Computed values

compound	symmetry	theory	volume per atom [Å³/atom]
Al2LaY	Amm2	r²SCAN	27.9
As3Sr	C2/m	HSE06	25.3